Relaxed structures from a DFT study of O on As's site at the As core of the 90° Shockley partial in AlAs (F-43m)

They can include metastable forms and reference structures, such as a clean host or a free molecule. Learned potentials proposed many of the starting structures, and made any amorphous part.

The defect in the dipole's cell (Al288As287O, charge -3), relaxed in r2SCAN:
576
Lattice="19.6482 -19.728 0.0167 22.0094 19.728 -0.0284 0 0 16.0645" pbc="T T T"
As 20.445 -16.867 0.024
Al 22.74 -16.04 0.023
As 22.637 -13.578 0.013
As 15.71 -13.538 0.011
Al 18.027 -12.728 0.014
As 10.997 -10.259 0.013
As 17.984 -10.262 0.011
Al 20.303 -9.45 0.009
As 20.328 -6.989 0.01
Al 22.648 -6.165 0.005
Al 29.437 -6.179 0.031
Al 8.597 -6.14 0.015
Al 15.71 -6.136 0.005
As 8.505 -3.681 0.021
As 15.846 -3.679 0.004
As 22.779 -3.712 0.006
As 29.397 -3.724 0.046
As 36.206 -3.714 0.003
Al 3.796 -2.888 0.018
Al 18.212 -2.857 0.017
Al 25.104 -2.851 -0.002
Al 31.66 -2.878 0.03
As 18.628 -0.418 0.02
As 38.223 -0.412 -0.004
Al 1.113 0.401 0.042
Al 7.929 0.391 0.048
Al 20.981 0.402 0.042
As 21.244 2.862 0.013
Al 23.605 3.647 0.031
Al 30.772 3.571 0.017
Al 37.839 3.722 -0.015
Al 16.703 3.779 -0.003
As 23.67 6.12 0.007
As 30.706 6.075 -0.002
As 16.754 6.226 -0.011
Al 26.018 6.898 0.015
Al 19.057 7.018 -0.007
Al 33.023 6.976 -0.011
As 26.015 9.383 -0.002
As 12.138 9.454 -0.013
As 19.051 9.474 -0.012
Al 28.333 10.239 -0.009
Al 14.438 10.264 -0.011
Al 21.363 10.274 -0.01
As 14.39 12.707 -0.003
As 21.301 12.735 -0.014
As 28.29 12.713 -0.013
Al 23.616 13.541 -0.012
Al 16.671 13.559 -0.014
As 23.493 16.003 -0.014
Al 18.835 16.853 -0.017
As 3.447 -0.436 0.091
As 31.282 -0.45 0.139
As 28.451 2.581 0.055
Al 28.738 0.028 0.294
Al 13.984 0.626 0.257
Al 11.659 0.607 1.366
As 12.249 -3.574 1.863
As 10.984 2.935 1.924
As 16.993 -16.838 2.032
Al 19.301 -16.024 2.034
As 19.187 -13.561 2.024
As 26.075 -13.533 1.995
Al 14.544 -12.703 2.023
Al 21.494 -12.744 2.021
As 21.45 -10.284 2.016
As 28.333 -10.27 1.994
As 14.502 -10.23 2.015
Al 23.754 -9.452 2.014
Al 30.633 -9.461 2.003
Al 9.829 -9.41 2.025
Al 16.832 -9.42 2.021
As 16.858 -6.954 2.025
As 23.769 -7 2.013
As 30.598 -7.018 2.007
As 9.832 -6.913 2.02
Al 26.075 -6.177 2.007
Al 32.886 -6.189 2.01
Al 12.181 -6.059 1.955
Al 19.196 -6.145 2.02
As 5.016 -3.696 2.034
As 19.338 -3.685 2.028
As 26.144 -3.73 2.01
As 32.807 -3.747 2.01
Al 21.692 -2.854 2.019
Al 35.06 -2.872 2.011
Al 14.695 -2.806 1.991
Al 28.343 -2.655 2.01
O 28.532 -0.809 2.009
As 22.172 -0.426 2.027
As 34.834 -0.411 2.01
Al 24.648 0.295 2.015
Al 17.561 0.421 2.038
Al 32.505 0.404 2.009
Al 39.317 0.429 2.014
As 24.807 2.785 2.006
As 4.238 2.856 2.012
As 17.787 2.886 2.005
As 32.064 2.852 2.004
Al 27.22 3.506 2.005
Al 6.5 3.746 1.972
Al 20.102 3.705 2.01
Al 34.36 3.724 2.003
Al 13.247 3.809 1.97
As 27.209 6.022 2.001
As 13.3 6.246 1.996
As 20.187 6.17 2.002
As 34.238 6.19 1.997
Al 29.527 6.918 2.001
Al 8.721 7.017 1.959
Al 15.605 7.019 1.999
Al 22.512 6.971 2.003
As 22.521 9.44 2
As 29.524 9.416 1.997
As 15.595 9.465 1.997
Al 24.849 10.243 2
Al 17.892 10.286 1.997
As 17.83 12.74 1.996
As 24.8 12.717 1.999
Al 20.129 13.556 1.996
Al 27.12 13.563 2
As 20.001 16.014 1.994
Al 22.296 16.835 1.994
As 21.991 19.294 2.008
Al 7.341 -2.809 2.066
As 15.281 -0.411 2.067
Al 4.642 0.406 2.076
As 7.024 -0.357 2.191
As 11.802 -0.389 3.682
Al 28.736 0.029 3.725
Al 11.192 -2.761 3.933
As 31.28 -0.45 3.878
As 20.452 -16.864 4.045
Al 22.751 -16.039 4.041
As 22.639 -13.579 4.029
As 15.711 -13.544 4.033
Al 18.027 -12.732 4.033
Al 24.936 -12.747 4.019
As 10.999 -10.263 4.03
As 17.986 -10.268 4.026
As 24.886 -10.294 4.018
Al 20.304 -9.453 4.024
Al 27.187 -9.478 4.006
Al 13.321 -9.39 4.017
As 20.333 -6.993 4.023
As 27.164 -7.038 4.014
As 13.33 -6.9 3.996
Al 22.65 -6.163 4.021
Al 29.437 -6.183 3.985
Al 15.69 -6.112 4.03
Al 8.671 -6.024 4.033
As 22.785 -3.711 4.025
As 29.395 -3.727 3.973
As 36.209 -3.711 4.019
As 15.794 -3.644 4.04
As 8.703 -3.505 4.043
Al 3.771 -2.895 4.034
Al 25.108 -2.851 4.024
Al 31.659 -2.879 3.989
Al 18.182 -2.842 4.023
As 25.83 -0.497 4.044
As 3.433 -0.44 4.036
As 38.225 -0.41 4.033
Al 1.105 0.403 4.037
Al 14.101 0.401 4.04
Al 20.969 0.403 4.01
Al 35.893 0.436 4.036
As 28.45 2.58 3.956
As 14.339 2.876 3.964
As 21.252 2.864 4.004
As 35.527 2.893 4.025
As 7.579 3.001 4.003
Al 30.772 3.57 3.991
Al 16.639 3.705 4.002
Al 23.612 3.651 3.982
Al 37.838 3.718 4.021
Al 9.878 3.782 3.954
As 23.68 6.128 3.996
As 30.708 6.072 4.002
As 9.866 6.227 3.958
As 16.724 6.169 4.006
Al 26.029 6.913 3.987
Al 12.158 7.036 3.997
Al 19.032 6.988 4.007
Al 33.026 6.973 4.006
As 26.037 9.406 3.998
As 12.139 9.473 3.992
As 19.037 9.45 4.007
Al 14.441 10.273 3.999
Al 21.35 10.261 4.006
Al 28.36 10.279 4.001
As 14.392 12.715 3.991
As 21.29 12.724 4.006
As 28.352 12.775 4.001
Al 23.604 13.534 4.005
Al 16.673 13.563 4.004
As 23.474 15.996 4.006
Al 18.838 16.856 4.006
As 18.604 -0.402 4.075
Al 8.05 0.599 4.284
Al 10.374 0.599 5.392
Al 24.464 0.351 5.911
Al 32.396 0.397 5.858
As 10.997 2.933 5.94
Al 27.154 3.514 5.934
As 19.177 -13.572 6.045
As 26.069 -13.541 6.04
Al 21.485 -12.757 6.04
Al 14.522 -12.723 6.037
As 21.435 -10.298 6.034
As 28.329 -10.286 6.01
As 14.49 -10.249 6.021
Al 23.74 -9.475 6.025
Al 30.626 -9.466 6.004
Al 9.825 -9.42 6.036
Al 16.822 -9.439 6.031
As 16.853 -6.975 6.025
As 23.742 -7.027 6.032
As 30.584 -7.027 5.988
As 9.829 -6.922 6.038
Al 19.187 -6.16 6.026
Al 26.049 -6.229 6.033
Al 32.879 -6.216 6.006
Al 12.176 -6.063 6.025
As 26.101 -3.792 6.044
As 32.801 -3.781 5.972
As 4.993 -3.726 6.03
As 19.319 -3.703 6.022
As 12.239 -3.573 6.027
Al 21.661 -2.871 6.014
Al 35.039 -2.875 6.018
Al 7.306 -2.827 6.035
As 22.088 -0.435 5.997
As 34.738 -0.419 6.009
As 24.751 2.813 5.987
As 31.982 2.836 6.027
As 4.227 2.856 6.038
As 17.765 2.878 6.014
Al 6.499 3.738 6.037
Al 13.282 3.74 5.98
Al 20.095 3.687 6.004
Al 34.307 3.691 6.035
As 27.189 6.028 5.975
As 13.297 6.194 5.991
As 20.184 6.155 6.011
As 34.213 6.164 6.019
Al 29.512 6.911 5.998
Al 8.721 7.001 5.976
Al 15.595 7.009 6.012
Al 22.511 6.957 6.001
As 22.518 9.426 6.009
As 29.518 9.41 6.007
As 15.585 9.463 6.011
Al 24.845 10.23 6.003
Al 17.886 10.281 6.014
As 17.824 12.738 6.016
As 24.791 12.7 6.007
Al 27.108 13.542 6.004
Al 20.125 13.555 6.017
As 19.997 16.015 6.02
Al 22.296 16.836 6.021
As 22.013 19.299 6.037
As 16.985 -16.851 6.065
Al 19.293 -16.035 6.057
Al 28.407 -3.044 6.102
Al 14.655 -2.785 6.066
As 6.749 -0.425 6.113
Al 4.472 0.392 6.08
Al 17.399 0.426 6.067
Al 39.309 0.415 6.06
As 15.005 -0.339 6.186
As 28.897 -0.65 6.292
As 31.121 -0.63 7.645
As 10.229 -0.407 7.695
Al 10.826 -2.791 7.943
As 22.63 -13.589 8.048
Al 24.916 -12.736 8.037
As 10.982 -10.286 8.048
As 17.966 -10.281 8.045
As 24.866 -10.297 8.036
Al 20.286 -9.465 8.042
Al 27.174 -9.515 8.024
Al 13.313 -9.438 8.033
As 27.151 -7.087 8.034
As 13.351 -6.959 8.011
As 20.306 -7.004 8.043
Al 29.461 -6.355 8.047
Al 22.623 -6.182 8.04
Al 8.598 -6.141 8.047
Al 15.699 -6.148 8.035
As 15.834 -3.688 8.031
As 22.724 -3.724 8.043
As 36.177 -3.711 8.039
Al 31.653 -3.021 7.976
Al 18.197 -2.865 8.033
Al 25.044 -2.907 8.041
As 25.326 -0.454 8.033
As 18.602 -0.424 8.018
As 38.132 -0.419 8.042
Al 20.939 0.41 7.992
As 28.229 2.783 8.023
As 35.479 2.836 8.041
As 7.644 2.865 8.018
As 21.233 2.863 8.016
As 14.424 3.028 8.016
Al 30.647 3.545 8.02
Al 23.586 3.658 7.999
Al 37.793 3.691 8.041
Al 9.898 3.762 7.954
Al 16.71 3.775 8.027
As 23.665 6.126 8.011
As 30.662 6.054 8.016
As 9.862 6.205 7.98
As 16.758 6.224 8.024
Al 26.012 6.9 7.99
Al 32.99 6.941 8.026
Al 12.162 7.005 7.996
Al 19.063 7.011 8.024
As 12.136 9.445 7.989
As 26.014 9.383 8.008
As 19.052 9.468 8.023
Al 28.333 10.235 8.017
Al 14.429 10.276 8.017
Al 21.366 10.265 8.022
As 14.368 12.725 8.015
As 21.3 12.727 8.023
As 28.291 12.71 8.017
Al 23.616 13.531 8.023
Al 16.654 13.567 8.018
As 23.492 15.994 8.025
Al 18.807 16.855 8.021
As 20.446 -16.875 8.066
Al 22.739 -16.049 8.06
As 15.682 -13.566 8.051
Al 18.003 -12.747 8.052
As 29.446 -3.959 8.075
As 8.507 -3.682 8.054
Al 3.795 -2.893 8.054
As 3.446 -0.442 8.128
Al 1.11 0.394 8.091
Al 7.933 0.389 8.081
Al 27.63 0.366 8.074
Al 35.733 0.356 8.122
Al 13.996 0.626 8.287
Al 11.67 0.606 9.398
As 12.25 -3.578 9.896
As 26.071 -13.549 10.027
As 14.463 -10.291 10.048
As 21.432 -10.3 10.049
As 28.331 -10.302 10.027
Al 23.737 -9.476 10.047
Al 30.649 -9.54 10.036
As 30.622 -7.124 10.039
As 23.743 -7.025 10.046
Al 26.052 -6.228 10.039
Al 32.865 -6.187 10.042
Al 12.179 -6.065 9.987
As 26.111 -3.778 10.042
As 32.784 -3.732 10.042
Al 28.408 -2.984 10.042
Al 14.696 -2.808 10.024
Al 35.036 -2.809 10.043
As 28.64 -0.531 10.041
As 34.449 -0.442 10.043
Al 30.992 0.274 10.04
Al 24.268 0.412 10.048
Al 39.266 0.4 10.046
As 31.776 2.672 10.036
As 4.241 2.847 10.045
As 10.99 2.935 9.956
As 17.797 2.879 10.037
As 24.702 2.851 10.039
Al 34.199 3.538 10.035
Al 27.078 3.648 10.038
Al 6.501 3.734 10.004
Al 20.115 3.693 10.043
Al 13.252 3.813 10.002
As 27.156 6.116 10.034
As 34.146 6.055 10.029
As 20.197 6.159 10.034
As 13.298 6.253 10.029
Al 29.507 6.916 10.033
Al 8.719 6.993 9.991
Al 15.604 7.025 10.031
Al 22.524 6.957 10.035
As 22.526 9.426 10.032
As 29.518 9.413 10.029
As 15.584 9.475 10.029
Al 24.856 10.223 10.032
Al 17.886 10.286 10.03
As 17.815 12.741 10.028
As 24.804 12.7 10.032
Al 20.118 13.551 10.028
Al 27.121 13.556 10.032
As 19.984 16.008 10.026
Al 22.282 16.827 10.027
As 21.96 19.284 10.04
As 16.982 -16.861 10.065
Al 19.287 -16.037 10.066
As 19.172 -13.576 10.056
Al 14.469 -12.781 10.056
Al 21.48 -12.759 10.053
Al 16.797 -9.459 10.053
Al 9.823 -9.417 10.058
As 16.829 -6.987 10.057
As 9.831 -6.919 10.053
Al 19.164 -6.169 10.052
As 5.019 -3.702 10.066
As 19.287 -3.706 10.06
Al 21.625 -2.877 10.051
Al 7.343 -2.812 10.098
As 15.294 -0.414 10.099
As 21.941 -0.425 10.059
Al 4.647 0.399 10.108
Al 17.579 0.414 10.07
As 7.028 -0.361 10.223
As 11.814 -0.389 11.717
Al 24.929 -12.765 12.05
As 24.872 -10.317 12.048
Al 27.174 -9.519 12.036
Al 13.306 -9.41 12.047
As 27.15 -7.09 12.041
As 13.322 -6.915 12.028
Al 29.461 -6.359 12.034
As 29.445 -3.961 12.009
As 36.18 -3.707 12.047
Al 25.049 -2.906 12.045
Al 11.196 -2.76 11.965
Al 27.633 0.367 12.01
Al 35.734 0.355 11.963
As 35.477 2.835 12.032
As 14.344 2.879 11.998
As 7.582 2.997 12.037
Al 16.648 3.701 12.037
Al 37.792 3.687 12.029
Al 9.882 3.777 11.988
As 30.664 6.052 12.049
As 9.868 6.221 11.995
As 16.728 6.167 12.035
Al 32.993 6.939 12.034
Al 12.161 7.029 12.042
Al 19.039 6.981 12.041
As 19.038 9.445 12.036
Al 14.431 10.285 12.036
Al 21.353 10.252 12.039
Al 28.36 10.275 12.04
As 14.37 12.732 12.037
As 21.289 12.716 12.034
As 28.353 12.772 12.035
Al 23.604 13.524 12.035
Al 16.657 13.571 12.037
As 23.474 15.987 12.032
Al 18.811 16.857 12.033
As 20.453 -16.872 12.068
Al 22.75 -16.047 12.069
As 15.684 -13.572 12.058
As 22.632 -13.59 12.059
Al 18.004 -12.751 12.06
As 10.985 -10.289 12.059
As 17.968 -10.286 12.056
Al 20.287 -9.468 12.055
As 20.311 -7.007 12.054
Al 22.625 -6.179 12.051
Al 15.679 -6.123 12.064
Al 8.672 -6.025 12.065
As 15.783 -3.653 12.077
As 22.731 -3.724 12.053
As 8.705 -3.506 12.075
Al 31.652 -3.024 12.108
Al 3.77 -2.9 12.062
Al 18.167 -2.849 12.072
As 25.331 -0.454 12.059
As 3.432 -0.445 12.063
As 18.579 -0.408 12.141
As 38.135 -0.418 12.051
Al 1.103 0.396 12.053
Al 14.114 0.401 12.076
Al 20.928 0.412 12.125
As 28.23 2.783 12.053
As 21.242 2.865 12.066
Al 30.649 3.544 12.053
Al 23.594 3.664 12.079
As 23.676 6.135 12.057
Al 26.023 6.916 12.076
As 26.036 9.406 12.052
As 12.137 9.463 12.055
Al 8.055 0.596 12.315
As 31.122 -0.631 12.437
Al 10.378 0.597 13.424
As 28.9 -0.651 13.789
As 28.329 -10.286 14.048
Al 26.049 -6.229 14.044
As 26.102 -3.792 14.043
Al 28.407 -3.044 13.982
Al 39.31 0.415 14.037
As 31.983 2.836 14.047
As 10.998 2.932 13.976
Al 13.282 3.739 14.016
Al 34.307 3.691 14.038
As 13.297 6.194 14.035
As 34.213 6.164 14.043
Al 8.721 7 14.012
Al 15.594 7.009 14.04
As 22.518 9.426 14.05
As 29.518 9.411 14.048
As 15.585 9.462 14.039
Al 17.886 10.281 14.043
As 17.824 12.738 14.039
As 24.791 12.7 14.044
Al 27.108 13.542 14.037
Al 20.125 13.555 14.041
As 19.998 16.015 14.037
Al 22.296 16.836 14.042
As 22.013 19.299 14.049
As 16.985 -16.851 14.065
Al 19.293 -16.035 14.072
As 19.177 -13.572 14.068
As 26.069 -13.541 14.073
Al 21.485 -12.757 14.067
Al 14.522 -12.723 14.063
As 21.435 -10.298 14.063
As 14.491 -10.249 14.052
Al 23.74 -9.475 14.053
Al 30.626 -9.467 14.076
Al 9.825 -9.42 14.065
Al 16.822 -9.439 14.064
As 16.853 -6.975 14.058
As 23.742 -7.027 14.055
As 30.584 -7.028 14.095
As 9.83 -6.922 14.069
Al 19.187 -6.16 14.065
Al 32.879 -6.217 14.081
Al 12.176 -6.063 14.056
As 32.801 -3.781 14.113
As 4.994 -3.726 14.061
As 19.319 -3.702 14.065
As 12.239 -3.572 14.061
Al 21.662 -2.87 14.077
Al 35.04 -2.876 14.067
Al 7.306 -2.826 14.065
Al 14.655 -2.785 14.105
As 6.75 -0.424 14.143
As 22.089 -0.435 14.111
As 34.739 -0.419 14.076
Al 4.472 0.392 14.106
Al 17.401 0.427 14.135
As 24.752 2.814 14.092
As 4.227 2.856 14.068
As 17.766 2.878 14.058
Al 27.155 3.515 14.141
Al 6.499 3.738 14.069
Al 20.095 3.687 14.068
As 27.189 6.029 14.092
As 20.184 6.156 14.054
Al 29.512 6.912 14.063
Al 22.511 6.957 14.062
Al 24.845 10.23 14.053
As 15.007 -0.339 14.23
Al 24.465 0.352 14.179
Al 32.397 0.397 14.223
As 10.223 -0.408 15.725
As 13.36 -6.943 16.042
Al 10.824 -2.791 15.975
As 25.826 -0.497 16.047
Al 35.893 0.436 16.05
As 35.529 2.894 16.048
Al 9.895 3.766 15.988
As 9.861 6.21 16.016
Al 12.16 7.011 16.04
Al 24.923 -12.718 16.067
As 24.881 -10.274 16.066
Al 27.187 -9.473 16.054
Al 13.328 -9.418 16.063
As 27.165 -7.034 16.061
As 7.641 2.869 16.051
As 14.419 3.025 16.05
